Computed values

Formula, Case, Functional, Remark, Shortest S-Si distance from the solute [Å], Shortest S-O distance from the solute [Å], Bader charge of the S solute [e], Voronoi volume of the S solute [Å³]
S substituting for Ni at the coincidence interface of Si-terminated NiSi2(111) with O-terminated α-quartz SiO2(0001), "optimal segregation site, A = 0.88 nm² per solute, coincidence lattice of 7:4 surface meshes, azimuthal rotation 19.1°, SiO₂ strained by 2.4% and 2.4%", r2SCAN, "an idealized interface, with no sites tried inside the SiO2; the partner has distorted", 2.17, 2.75, -1.36, 18.0